Computed values

[DFT-r2SCAN] Ti2AlC [R-3m, No. 166]: density = 4.019 g/cm³, mean distance to the nearest neighbour = 2.302 Å, lattice constant a = 3.056 Å, lattice constant c = 20.65 Å, shortest distance from Al to another atom = 2.896 Å [experiment: Ti2AlC (P63/mmc): density = 4.11 g/cm³ (theoretical density from lattice parameters)]
[DFT-r2SCAN] ReCrB2 [Amm2, No. 38]: density = 11.84 g/cm³, mean distance to the nearest neighbour = 2.011 Å, lattice constant a = 2.975 Å, lattice constant b = 2.994 Å, lattice constant c = 8.187 Å, mean distance from the Re site to its 7 nearest neighbours = 2.270 Å
[DFT-r2SCAN] Ga2S3 (gallium sesquisulfide) [Fddd, No. 70]: density = 4.088 g/cm³, mean distance to the nearest neighbour = 2.372 Å, lattice constant a = 7.057 Å, lattice constant b = 10.08 Å, lattice constant c = 21.53 Å, mean distance from the Ga site to its 6 nearest neighbours = 2.486 Å [experiment: Ga2S3 (α): density = 3.65 g/cm³]
[DFT-r2SCAN] antiperovskite Ba3SnO: density = 5.548 g/cm³, mean distance to the nearest neighbour = 2.961 Å, lattice constant a = 5.470 Å, mean distance from the Ba site to its 2 nearest neighbours = 2.735 Å [experiment: a = 5.448 Å (antiperovskite)]
[DFT-r2SCAN] FeCo2Ga [Fm-3m], +0.8% biaxial strain in the (001) plane: density = 8.801 g/cm³, mean distance to the nearest neighbour = 2.462 Å, shortest distance from Co to its first shell of neighbours = 2.462 Å, longest distance from Co to its first shell of neighbours = 2.462 Å, strain normal to the (001) plane = -0.865 %
[DFT-PBEsol] Pt2CuGe [Cmmm, No. 65]: density = 15.49 g/cm³, mean distance to the nearest neighbour = 2.666 Å, lattice constant a = 5.567 Å, lattice constant b = 7.037 Å, lattice constant c = 2.881 Å, mean distance from the Ge site to its 12 nearest neighbours = 2.721 Å
[DFT-r2SCAN] Cd4PbS3Te2 [R3m, No. 160]: density = 5.377 g/cm³, mean distance to the nearest neighbour = 2.665 Å, lattice constant a = 4.404 Å, lattice constant c = 55.61 Å, mean distance from the Pb site to its 4 nearest neighbours = 2.850 Å
[DFT-HSE06] BaTiO3 (BTO) [R-3, No. 148]: density = 5.397 g/cm³, mean distance to the nearest neighbour = 2.039 Å, lattice constant a = 5.421 Å, lattice constant c = 16.92 Å, mean distance from the Ba site to its 6 nearest neighbours = 2.700 Å [experiment: BaTiO3 (tetragonal, P4mm): density = 6.08 g/cm³ (293 K)]
[DFT-r2SCAN] YPtInAl4 [P4/mmm, No. 123]: density = 6.288 g/cm³, mean distance to the nearest neighbour = 2.713 Å, lattice constant a = 4.380 Å, lattice constant c = 6.976 Å, mean distance from the Pt site to its 8 nearest neighbours = 2.577 Å
[DFT-r2SCAN] CsScSe2 [R-3m, No. 166]: density = 4.743 g/cm³, mean distance to the nearest neighbour = 2.957 Å, lattice constant a = 4.049 Å, lattice constant c = 24.84 Å, mean distance from the Se site to its 3 nearest neighbours = 2.758 Å
[DFT-HSE06] NaLiSeO4 [F-43m, No. 216]: density = 2.241 g/cm³, mean distance to the nearest neighbour = 1.902 Å, lattice constant a = 8.002 Å, mean distance from the Na site to its 16 nearest neighbours = 3.369 Å
[DFT-PBEsol] TiIr [Pmma, No. 51]: density = 13.57 g/cm³, mean distance to the nearest neighbour = 2.653 Å, lattice constant a = 4.410 Å, lattice constant b = 2.881 Å, lattice constant c = 4.623 Å, mean distance from the Ir site to its 12 nearest neighbours = 2.761 Å
[DFT-r2SCAN] ordered PdTe1.75Se0.25 [P3m1, No. 156]: density = 7.911 g/cm³, mean distance to the nearest neighbour = 2.669 Å, lattice constant a = 8.073 Å, lattice constant c = 5.199 Å, mean distance from Te to its 3 nearest neighbours = 2.712 Å, mean distance from Se to its 3 nearest neighbours = 2.595 Å
[DFT-r2SCAN] LiInO2 (lithium indium oxide) [I-42d, No. 122]: density = 4.971 g/cm³, mean distance to the nearest neighbour = 2.013 Å, lattice constant a = 4.599 Å, mean distance from Li to its 4 nearest neighbours = 1.996 Å
[DFT-PBEsol] Mo2Co5NiAl4 [I4/mmm, No. 139]: density = 7.718 g/cm³, mean distance to the nearest neighbour = 2.454 Å, lattice constant a = 3.856 Å, lattice constant c = 18.91 Å, mean distance from Ni to its 13 nearest neighbours = 2.577 Å, mean distance from Co to its 13 nearest neighbours = 2.607 Å
[DFT-r2SCAN] ZrGe5Ta2C2 [I4/mmm, No. 139]: density = 8.809 g/cm³, mean distance to the nearest neighbour = 2.247 Å, lattice constant a = 6.362 Å, lattice constant c = 7.827 Å, mean distance from Zr to its 2 nearest neighbours = 2.126 Å, mean distance from Ge to its 2 nearest neighbours = 2.162 Å
[DFT-PBEsol] ZrNbCO [P4/mmm, No. 123]: density = 7.710 g/cm³, mean distance to the nearest neighbour = 2.236 Å, lattice constant a = 3.163 Å, lattice constant c = 4.568 Å, mean distance from the O site to its 6 nearest neighbours = 2.252 Å
[DFT-r2SCAN] BaMgPd2Al2 [P-3m1, No. 164]: density = 5.302 g/cm³, mean distance to the nearest neighbour = 2.790 Å, lattice constant a = 4.443 Å, lattice constant c = 7.848 Å, mean distance from the Pd site to its 7 nearest neighbours = 2.686 Å
[DFT-r2SCAN] TaPt3Zn2 [P4/mmm]: density = 16.74 g/cm³, mean distance to the nearest neighbour = 2.696 Å, lattice constant a = 2.847 Å, lattice constant c = 10.98 Å, mean distance from the Ta site to its 12 nearest neighbours = 2.818 Å
[DFT-r2SCAN] Hg5S4Te [I-4m2]: density = 7.523 g/cm³, mean distance to the nearest neighbour = 2.603 Å, lattice constant a = 4.308 Å, lattice constant c = 29.94 Å, mean distance from the Hg site to its 4 nearest neighbours = 2.626 Å
[DFT-r2SCAN] ZrAgCd2 [P4/mmm]: density = 8.613 g/cm³, mean distance to the nearest neighbour = 3.040 Å, lattice constant a = 4.300 Å, lattice constant c = 4.421 Å, mean distance from the Cd site to its 12 nearest neighbours = 3.069 Å
[DFT-r2SCAN] In2S3 [C2/m]: density = 4.660 g/cm³, mean distance to the nearest neighbour = 2.579 Å, lattice constant a = 6.571 Å, lattice constant b = 11.39 Å, lattice constant c = 6.594 Å, β of the conventional cell = 109.8 ° [experiment: In2S3 (β, I41/amd): density = 4.613 g/cm³ (single crystal)]
[DFT-r2SCAN] NbO2 (niobium dioxide) [Pa-3, No. 205]: density = 6.429 g/cm³, mean distance to the nearest neighbour = 2.065 Å, lattice constant a = 5.053 Å, mean distance from the Nb site to its 6 nearest neighbours = 2.065 Å [experiment: NbO2 (I41/a): density = 5.9 g/cm³ (single crystal, 293 K)]
[r2SCAN+D3(BJ)] HfTi2S6 [R-3]: density = 4.269 g/cm³, mean distance to the nearest neighbour = 2.440 Å, lattice constant a = 6.035 Å, lattice constant c = 17.26 Å, mean distance from the Ti site to its 6 nearest neighbours = 2.431 Å